[DFT-PBEsol] ML NbOI2 (NbOI2 structure), at +2% biaxial strain, in a form with no polar shift, on the polar form's lattice (remark: not checked against measurements): E_rel (reference: polar structure) = 58.85 meV per 8-atom cell
[DFT-r2SCAN] two-dimensional NbOBr2 monolayer with the NbOI2-type lattice, in a form with the cell's two metals shifted opposite ways, on the polar form's lattice (remark: not checked against measurements): E_rel (reference: polar structure) = 8.66 meV per 8-atom cell
[r²SCAN+rVV10] an NbOI2-type monolayer of NbOCl2, at +2% strain along the metal-oxygen chain axis with the other axis held, in a form with the cell's two metals shifted opposite ways, on the polar form's lattice (remark: not checked against measurements): E_rel (reference: polar structure) = 17.26 meV per 8-atom cell